An O atom (bonded to 2 In, 1 Ga and 1 Zn; to 1 In, 1 Ga and 1 Zn without the defect; 3.25 Å from the defect) at interstitial H (charge +1; as a hydroxyl; nearest metals Ga at 2.3 Å, Ga at 2.3 Å, Zn at 2.7 Å, In at 2.8 Å and Zn at 3.0 Å) in amorphous indium gallium zinc oxide with an atomic ratio of In:Ga:Zn = 2:1:2 was studied in r²SCAN (remark: not checked against measurements; a learned potential made the glass; without the cell's charged background, about 0.2 eV higher per unit of positive charge; with the core hole its sign may differ), where its initial-state O 1s binding-energy shift (relative to its element's mean in the defect-free film) equals -0.09 eV and its initial-state O 1s binding-energy shift (relative to the same atom without the defect) equals 0.44 eV.
Within r²SCAN, an O atom (bonded to 2 In and 2 Zn; 2.66 Å from the defect) at an O vacancy (charge 0; the missing O was bonded to 1 In and 3 Zn; nearest metals In at 1.2 Å, Zn at 2.0 Å, Zn at 2.4 Å, Zn at 2.8 Å and Zn at 3.3 Å) in amorphous In-Ga-Zn oxide (In:Ga:Zn = 3:1:1) (remark: not checked against measurements; a learned potential made the glass; with the core hole its sign may differ) is found to have an initial-state O 1s binding-energy shift (relative to its element's mean in the defect-free film) of -0.09 eV and an initial-state O 1s binding-energy shift (relative to the same atom without the defect) of 0.10 eV.
An O atom (bonded to 2 Ga and 2 Zn; 3.95 Å from the defect) at an O vacancy holding two H (charge 0; as two H on metals; the missing O was bonded to 1 In, 1 Ga and 2 Zn; nearest metals Zn at 1.7 Å, Ga at 1.9 Å, Zn at 2.3 Å, In at 2.4 Å and Zn at 3.5 Å) in amorphous indium gallium zinc oxide with an atomic ratio of In:Ga:Zn = 1:3:2 was studied in r²SCAN (remark: not checked against measurements; a learned potential made the glass; with the core hole its sign may differ), where its initial-state O 1s binding-energy shift (relative to its element's mean in the defect-free film) equals 0.09 eV and its initial-state O 1s binding-energy shift (relative to the same atom without the defect) equals 0.18 eV.
Within r²SCAN, an O atom (bonded to 2 In and 1 Ga; to 3 In and 1 Ga without the defect; 2.88 Å from the defect) at interstitial H (charge -1; as a hydroxyl; nearest metals Zn at 2.4 Å, Ga at 2.4 Å, Ga at 2.5 Å, Ga at 2.6 Å and In at 2.7 Å) in InGaZnO4 (amorphous, low density, 5.53 g/cm³) (remark: not checked against measurements; a learned potential made the glass; metals trap two of the electrons, and in HSE06 such forms are almost never as stable as charge +1; includes a lasting rearrangement of the glass; without the cell's charged background, about 0.2 eV higher per unit of positive charge; with the core hole its sign may differ) is found to have an initial-state O 1s binding-energy shift (relative to its element's mean in the defect-free film) of -0.13 eV and an initial-state O 1s binding-energy shift (relative to the same atom without the defect) of -0.23 eV.
An O atom (bonded to 1 In and 3 Ga; to 1 In and 2 Ga without the defect; 3.59 Å from the defect) at an O vacancy holding one H (charge -1; as H on metal; the missing O was bonded to 2 In and 2 Ga; nearest metals Ga at 1.9 Å, Ga at 2.4 Å, In at 2.5 Å, In at 2.6 Å and In at 2.7 Å) in amorphous oxide of In and Ga in the atomic ratio 1:2 was studied in r²SCAN (remark: not checked against measurements; a learned potential made the glass; metals trap two of the electrons, and in HSE06 such forms are almost never as stable as charge +1; without the cell's charged background, about 0.2 eV higher per unit of positive charge; with the core hole its sign may differ), where its initial-state O 1s binding-energy shift (relative to its element's mean in the defect-free film) equals -0.31 eV and its initial-state O 1s binding-energy shift (relative to the same atom without the defect) equals -0.06 eV.
An O atom (bonded to 2 In, 1 Ga and 1 Zn; 3.92 Å from the defect) at an O vacancy holding one H (charge -1; as H on metal; the missing O was bonded to 1 Ga and 2 Zn; nearest metals Ga at 1.9 Å, Zn at 2.0 Å, Zn at 2.5 Å, Zn at 3.5 Å and Zn at 3.6 Å) in amorphous In-Ga-Zn oxide (In:Ga:Zn = 1:1:4) was studied in r²SCAN (remark: not checked against measurements; a learned potential made the glass; metals trap two of the electrons, and in HSE06 such forms are almost never as stable as charge +1; includes a lasting rearrangement of the glass; without the cell's charged background, about 0.2 eV higher per unit of positive charge; with the core hole its sign may differ), where its initial-state O 1s binding-energy shift (relative to its element's mean in the defect-free film) equals 0.69 eV and its initial-state O 1s binding-energy shift (relative to the same atom without the defect) equals 0.15 eV.
An O atom (bonded to 2 In, 1 Ga and 1 Zn; 2.90 Å from the defect) at an O vacancy (charge 0; the missing O was bonded to 2 In and 1 Ga; nearest metals Ga at 1.6 Å, In at 1.9 Å, In at 2.6 Å, Zn at 2.7 Å and Zn at 2.9 Å) in amorphous indium gallium zinc oxide with an atomic ratio of In:Ga:Zn = 2:1:1 was studied in r²SCAN (remark: not checked against measurements; a learned potential made the glass; with the core hole its sign may differ), where its initial-state O 1s binding-energy shift (relative to its element's mean in the defect-free film) equals 0.68 eV and its initial-state O 1s binding-energy shift (relative to the same atom without the defect) equals 0.14 eV.
An O atom (bonded to 2 In and 2 Zn; 3.39 Å from the defect) at an O vacancy holding one H (charge +1; as H on metal; the missing O was bonded to 3 In and 1 Zn; nearest metals In at 1.9 Å, Zn at 2.0 Å, In at 2.5 Å, In at 3.1 Å and Zn at 3.5 Å) in amorphous indium gallium zinc oxide with an atomic ratio of In:Ga:Zn = 4:2:3 was studied in r²SCAN (remark: not checked against measurements; a learned potential made the glass; without the cell's charged background, about 0.2 eV higher per unit of positive charge; with the core hole its sign may differ), where its initial-state O 1s binding-energy shift (relative to its element's mean in the defect-free film) equals 0.32 eV and its initial-state O 1s binding-energy shift (relative to the same atom without the defect) equals -0.06 eV.
An O atom (bonded to 3 In and 1 Zn; 3.38 Å from the defect) at interstitial H (charge -1; as a hydroxyl; nearest metals In at 2.5 Å, In at 2.7 Å, Ga at 2.8 Å, In at 2.8 Å and In at 2.9 Å) in amorphous indium gallium zinc oxide with an atomic ratio of In:Ga:Zn = 2:2:1 was studied in r²SCAN (remark: not checked against measurements; a learned potential made the glass; metals trap two of the electrons, and in HSE06 such forms are almost never as stable as charge +1; without the cell's charged background, about 0.2 eV higher per unit of positive charge; with the core hole its sign may differ), where its initial-state O 1s binding-energy shift (relative to its element's mean in the defect-free film) equals 0.58 eV and its initial-state O 1s binding-energy shift (relative to the same atom without the defect) equals 0.12 eV.
An O atom (bonded to 3 In and 1 Zn; 2.50 Å from the defect) at an O vacancy holding two H (charge 0; as two H on metals; the missing O was bonded to 1 In and 3 Zn; nearest metals Zn at 1.9 Å, Zn at 1.9 Å, In at 2.1 Å, Zn at 2.2 Å and In at 3.6 Å) in amorphous indium gallium zinc oxide with an atomic ratio of In:Ga:Zn = 5:1:6 was studied in r²SCAN (remark: not checked against measurements; a learned potential made the glass; with the core hole its sign may differ), where its initial-state O 1s binding-energy shift (relative to its element's mean in the defect-free film) equals -0.07 eV and its initial-state O 1s binding-energy shift (relative to the same atom without the defect) equals -0.21 eV.
Within r²SCAN, an O atom (bonded to 1 In and 2 Zn; to 1 In and 3 Zn without the defect; 3.48 Å from the defect) at an O vacancy holding two H (charge +2; as one H on metal and a hydroxyl; the missing O was bonded to 1 In, 1 Ga and 2 Zn; nearest metals Ga at 1.9 Å, Zn at 2.0 Å, Zn at 2.2 Å, In at 3.1 Å and Ga at 3.5 Å) in amorphous indium gallium zinc oxide with an atomic ratio of In:Ga:Zn = 1:3:6 (remark: not checked against measurements; a learned potential made the glass; without the cell's charged background, about 0.2 eV higher per unit of positive charge; with the core hole its sign may differ) is found to have an initial-state O 1s binding-energy shift (relative to its element's mean in the defect-free film) of 0.53 eV and an initial-state O 1s binding-energy shift (relative to the same atom without the defect) of 0.06 eV.
An O atom (bonded to 2 Ga and 1 Zn; 3.06 Å from the defect) at an O vacancy (charge 0; the missing O was bonded to 3 Ga; nearest metals Ga at 1.6 Å, Ga at 1.7 Å, Ga at 2.4 Å, Ga at 2.8 Å and Zn at 3.1 Å) in amorphous oxide of Ga and Zn in the atomic ratio 2:1 was studied in r²SCAN (remark: not checked against measurements; a learned potential made the glass; includes a lasting rearrangement of the glass; with the core hole its sign may differ), where its initial-state O 1s binding-energy shift (relative to its element's mean in the defect-free film) equals -0.79 eV and its initial-state O 1s binding-energy shift (relative to the same atom without the defect) equals -0.24 eV.
Within r²SCAN, an O atom (bonded to 2 Ga and 1 Zn; 3.82 Å from the defect) at interstitial H (charge -1; as a hydroxyl; nearest metals Ga at 2.4 Å, Zn at 2.4 Å, Ga at 2.7 Å, Ga at 2.8 Å and Ga at 2.8 Å) in amorphous Ga-Zn oxide (Ga:Zn = 1:1) (remark: not checked against measurements; a learned potential made the glass; metals trap two of the electrons, and in HSE06 such forms are almost never as stable as charge +1; includes a lasting rearrangement of the glass; without the cell's charged background, about 0.2 eV higher per unit of positive charge; with the core hole its sign may differ) is found to have an initial-state O 1s binding-energy shift (relative to its element's mean in the defect-free film) of 0.46 eV and an initial-state O 1s binding-energy shift (relative to the same atom without the defect) of 0.04 eV.
An O atom (neighbours In at 2.18 Å (which has 6 O), In at 2.21 Å (6 O), In at 2.28 Å (7 O), In at 2.30 Å (6 O)) in amorphous oxide of In and Ga in the atomic ratio 1:1 (sample 4, generated by quenching, no defect introduced) was studied in r²SCAN (remark: not checked against measurements; a learned potential made the glass), where its initial-state O 1s binding-energy shift (relative to its element's mean in the defect-free film) equals 0.17 eV.
Within r²SCAN, an O atom (neighbours Zn at 1.88 Å (which has 3 O), Zn at 1.98 Å (4 O), Zn at 2.07 Å (4 O), In at 2.17 Å (6 O); 3.48 Å from the defect) at an O vacancy holding one H (charge -1; as H on metal; the missing O was bonded to 2 In and 2 Zn; nearest metals In at 1.7 Å, Zn at 1.9 Å, Zn at 2.0 Å, Zn at 2.6 Å and Zn at 3.3 Å) in amorphous indium gallium zinc oxide with an atomic ratio of In:Ga:Zn = 1:1:2 (remark: not checked against measurements; a learned potential made the glass; it may ionize in a larger cell; metals trap two of the electrons, and in HSE06 such forms are almost never as stable as charge +1; includes a lasting rearrangement of the glass; without the cell's charged background, about 0.2 eV higher per unit of positive charge; with the core hole its sign may differ) is found to have an initial-state O 1s binding-energy shift (relative to its element's mean in the defect-free film) of 0.23 eV and an initial-state O 1s binding-energy shift (relative to the same atom without the defect) of 0.90 eV.
An O atom (bonded to 1 In, 2 Ga and 1 Zn; 2.72 Å from the defect) at interstitial H (charge +1; as a hydroxyl; nearest metals Ga at 2.5 Å, In at 2.7 Å, Zn at 2.7 Å, In at 2.9 Å and Ga at 2.9 Å) in amorphous indium gallium zinc oxide with an atomic ratio of In:Ga:Zn = 1:2:1 was studied in r²SCAN (remark: not checked against measurements; a learned potential made the glass; without the cell's charged background, about 0.2 eV higher per unit of positive charge; with the core hole its sign may differ), where its initial-state O 1s binding-energy shift (relative to its element's mean in the defect-free film) equals 0.29 eV and its initial-state O 1s binding-energy shift (relative to the same atom without the defect) equals 0.07 eV.
An O atom (bonded to 2 In and 2 Zn; to 3 In and 1 Zn without the defect; 2.13 Å from the defect) at an O vacancy (charge +2; the missing O was bonded to 2 In and 2 Zn; nearest metals Zn at 2.1 Å, In at 2.3 Å, In at 2.5 Å, Zn at 3.0 Å and Zn at 3.1 Å) in amorphous oxide of In and Zn in the atomic ratio 1:1 was studied in r²SCAN (remark: not checked against measurements; a learned potential made the glass; without the cell's charged background, about 0.2 eV higher per unit of positive charge; with the core hole its sign may differ), where its initial-state O 1s binding-energy shift (relative to its element's mean in the defect-free film) equals 0.27 eV and its initial-state O 1s binding-energy shift (relative to the same atom without the defect) equals 0.27 eV.
Within r²SCAN, an O atom (bonded to 3 Ga; 3.24 Å from the defect) at interstitial H (charge -1; as H on metal; nearest metals Ga at 1.6 Å, Zn at 2.5 Å, Ga at 2.7 Å, In at 2.9 Å and In at 3.3 Å) in amorphous indium gallium zinc oxide with an atomic ratio of In:Ga:Zn = 1:4:1 (remark: not checked against measurements; a learned potential made the glass; usually not the lowest form at this charge; without the cell's charged background, about 0.2 eV higher per unit of positive charge; with the core hole its sign may differ) is found to have an initial-state O 1s binding-energy shift (relative to its element's mean in the defect-free film) of 0.85 eV and an initial-state O 1s binding-energy shift (relative to the same atom without the defect) of -0.09 eV.
Within r²SCAN, an O atom (bonded to 2 In and 1 Zn; to 3 In and 1 Zn without the defect; 2.70 Å from the defect) at an O vacancy holding two H (charge 0; as two H on metals; the missing O was bonded to 1 In, 1 Ga and 2 Zn; nearest metals Zn at 1.9 Å, Ga at 1.9 Å, Zn at 2.2 Å, In at 2.8 Å and Ga at 3.4 Å) in amorphous In-Ga-Zn oxide (In:Ga:Zn = 3:1:2) (remark: not checked against measurements; a learned potential made the glass; with the core hole its sign may differ) is found to have an initial-state O 1s binding-energy shift (relative to its element's mean in the defect-free film) of -0.65 eV and an initial-state O 1s binding-energy shift (relative to the same atom without the defect) of -0.88 eV.
Within r²SCAN, an O atom (neighbours In at 2.07 Å (which has 4 O), In at 2.11 Å (5 O), In at 2.16 Å (6 O); 2.58 Å from the defect) at an O vacancy (charge 0; the missing O was bonded to 3 In; nearest metals In at 1.7 Å, In at 2.1 Å, In at 2.3 Å, In at 3.3 Å and In at 4.0 Å) in amorphous In2O3 (remark: not checked against measurements; a learned potential made the glass; the structure isn't a minimum in HSE06; it may ionize in a larger cell; with the core hole its sign may differ) is found to have an initial-state O 1s binding-energy shift (relative to its element's mean in the defect-free film) of -0.04 eV and an initial-state O 1s binding-energy shift (relative to the same atom without the defect) of 0.56 eV.
An O atom (of a hydroxyl; neighbours In at 2.16 Å (which has 6 O), In at 2.17 Å (6 O), In at 2.38 Å (5 O); H at 1.003 Å; 1.0 Å from the defect) at interstitial H (charge +1; as a hydroxyl; nearest metals Zn at 2.4 Å, In at 2.7 Å, In at 2.9 Å, In at 2.9 Å and In at 2.9 Å) in amorphous indium gallium zinc oxide with an atomic ratio of In:Ga:Zn = 5:1:3 was studied in r²SCAN (remark: not checked against measurements; a learned potential made the glass; includes a lasting rearrangement of the glass; without the cell's charged background, about 0.2 eV higher per unit of positive charge; with the core hole its sign may differ), where its initial-state O 1s binding-energy shift (relative to its element's mean in the defect-free film) equals 0.17 eV and its initial-state O 1s binding-energy shift (relative to the same atom without the defect) equals 0.78 eV.
An O atom (bonded to 2 Ga and 1 Zn; 2.72 Å from the defect) at an O vacancy holding two H (charge +2; as one H on metal and a hydroxyl; the missing O was bonded to 1 Ga and 3 Zn; nearest metals Ga at 1.9 Å, Zn at 1.9 Å, Zn at 2.1 Å, Zn at 2.8 Å and Zn at 3.3 Å) in amorphous oxide of Ga and Zn in the atomic ratio 1:2 was studied in r²SCAN (remark: not checked against measurements; a learned potential made the glass; without the cell's charged background, about 0.2 eV higher per unit of positive charge; with the core hole its sign may differ), where its initial-state O 1s binding-energy shift (relative to its element's mean in the defect-free film) equals 0.18 eV and its initial-state O 1s binding-energy shift (relative to the same atom without the defect) equals 0.10 eV.
An O atom (bonded to 4 In; 2.90 Å from the defect) at an O vacancy holding two H (charge +2; as one H on metal and a hydroxyl; the missing O was bonded to 2 In, 1 Ga and 1 Zn; nearest metals Ga at 1.9 Å, Zn at 2.4 Å, In at 2.7 Å, In at 3.0 Å and In at 3.7 Å) in amorphous In-Ga-Zn oxide (In:Ga:Zn = 3:2:1) was studied in r²SCAN (remark: not checked against measurements; a learned potential made the glass; without the cell's charged background, about 0.2 eV higher per unit of positive charge; with the core hole its sign may differ), where its initial-state O 1s binding-energy shift (relative to its element's mean in the defect-free film) equals -0.30 eV and its initial-state O 1s binding-energy shift (relative to the same atom without the defect) equals 0.16 eV.